{"compound": "LaY3S6", "space_group": "R-3, No. 148", "method": "r2SCAN+rVV10", "mean atomic volume [A^3/atom]": 26.7}
{"compound": "YGaTeO6", "space_group": "P-31c", "system": "temperature: 300, mass of: Y, mass: 24.3", "method": "Boltzmann equation in r2SCAN, with Y's mass set to 24.3", "relative coherence contribution to the lattice thermal conductivity at room temperature (BTE, r2SCAN, one element's mass changed) [%]": 4.44, "four-phonon contribution to the total scattering rate of heat-carrying phonons at room temperature with one element's mass modified (BTE, r2SCAN) [%]": 2.1, "Λ50 at room temperature (phonon BTE, r2SCAN, mass of one element changed) [nm]": 59.2, "lattice thermal conductivity along the a axis at room temperature from the Boltzmann transport equation in r2SCAN with the atomic mass of one element changed [W/(m·K)]": 13.60, "κl,b (300 K, BTE, r2SCAN, mass substitution on one element) [W/(m·K)]": 13.60, "κL along c at room temperature (r2SCAN BTE, mass of one atomic species changed) [W/(m·K)]": 9.61}
{"compound": "Nb3Mo", "space_group": "Fm-3m, No. 225", "experiment": "Nb0.75Mo0.25 (alloy, bcc, Im-3m): superconducting temperature = 3.4 K", "method": "isotropic Eliashberg theory in r2SCAN", "isotropic Eliashberg Tc [K]": 6.4}
{"compound": "Hg2BeTe3", "space_group": "Cc, No. 9", "system": "temperature: 300, mass of: Hg, mass: 9.0", "method": "Boltzmann equation in r2SCAN+rVV10, with Hg's mass set to 9", "relative coherence contribution to the lattice thermal conductivity at room temperature (BTE, r2SCAN, one element's mass changed) [%]": 9.00, "four-phonon contribution to the total scattering rate of heat-carrying phonons at room temperature with one element's mass modified (BTE, r2SCAN) [%]": 24.0, "Λ50 at room temperature (phonon BTE, r2SCAN, mass of one element changed) [nm]": 58.8, "lattice thermal conductivity along the a axis at room temperature from the Boltzmann transport equation in r2SCAN with the atomic mass of one element changed [W/(m·K)]": 2.50, "κl,b (300 K, BTE, r2SCAN, mass substitution on one element) [W/(m·K)]": 2.14, "κL along c at room temperature (r2SCAN BTE, mass of one atomic species changed) [W/(m·K)]": 2.22}
{"compound": "MnPt3", "space_group": "I4/mmm, No. 139", "method": "r²SCAN", "second-largest principal plasma energy ħω_p as a fraction of the largest": 1, "total solar absorptance of a smooth, flat surface [%]": 33, "luminous transmittance in daylight (10 nm film) [%]": 13, "negative of the ratio of the real to the imaginary part of the permittivity at 633 nm": 0.14, "reflectivity at 633 nm [%]": 63, "633 nm reflectivity contrast between light polarizations [points]": 2}
{"compound": "Cr2AlC MAX phase", "space_group": "P63/mmc", "method": "r²SCAN", "net magnetization [μB per atom]": 0.00}
{"compound": "MnAlSi", "space_group": "I4mm, No. 107", "method": "r²SCAN", "G [GPa]": 154, "Young's modulus E [GPa]": 363}
{"compound": "SrPd4Sb2", "space_group": "I4/mcm, No. 140", "method": "r2SCAN+rVV10", "mean atomic volume [A^3/atom]": 20.1}